Q: What does PBEsol ΔSCF on r²SCAN+rVV10 geometries give for a surface Ni atom (bonded to 4 Si, and to F of the adsorbate; 0.1 Å above the adsorbate-free surface's top heavy atom) beside intact adsorbed WF6 on bare NiSi (010) substrate (Pnma axes, b < a, c) (coverage 0.89 per nm²) (remark: its lab check passed, but had no case like this; the thin slab distorts; the surface is metastable, as it has a lower form; partly dissociated, with a bond stretched by over 18%; at best metastable, as a reacted form is lower)?
A: The core-level Ni 2p3/2 binding-energy shift (relative to the substrate's own line) is -1.00 eV.